compound, system, functional, Si-O Wiberg bond order (bond to the leaving group), intrinsic atomic orbital charge on the central Si [e], intrinsic atomic orbital charge on the leaving O [e]
intermediate in the aqueous cleavage of the Si-O bond of Si(C6H5)(OH)2-OSiH3 (a cluster model of a low-k film or a silane's monolayer) by acid hydrolysis with H3O⁺, "3 further explicit waters, etchant at 1 mol/L, associative path; at this point: adduct", ωB97M-V/SMD//B3LYP-D4, 0.42, 1.78, -0.86
third transition state in the aqueous cleavage of the Si-O bond of SiF3-OAl(OH)3⁻ (a cluster model of a silicate of Al) by water, "3 further explicit waters, in pure water, associative path; at this point: H transfer", ωB97M-V/SMD//B3LYP-D4, 0.63, 2.00, -0.96